PBEsol run on Y₂BiTe (R3̄m) finished: bulk modulus = 63 GPa
HSE06 run on LaPt₃Cu₂ (P6/mmm), on the lattice of LaNi3Cu2 finished: calculated VBM–CBM gap = 0.00 eV
MACE-MPA-0 (machine-learned potential) run on ZrNiSi (P-62m) (remark: without LO-TO splitting) finished: highest optical phonon frequency at Γ = 372 cm⁻¹
MS2 run on TiNbSb (I4/mmm) finished: electronic DOS in a window of about ±0.2 eV centered on the Fermi energy = 0.687 states/eV per atom
r2SCAN run on Sc₂AuGa₃ (P3m1) finished: bulk resistivity × MFP, c direction = 85.25 10⁻¹⁶ Ω m²
vdW-DF-cx run on zinc-blende InP (F-43m), +1.8% shear strain between [001] and [110] finished: lowest ω_opt(Γ) (< 0 if imaginary) = 296.6 cm⁻¹
LDA run on ZrRhNiZn (F-43m) finished: volume = 14.1 Å^3/atom
PET-MAD-S 1.6 (machine-learned potential) run on KNa2Sb (Fm-3m), +1.6% biaxial strain in the (001) plane finished: volume = 28.9 Å^3/atom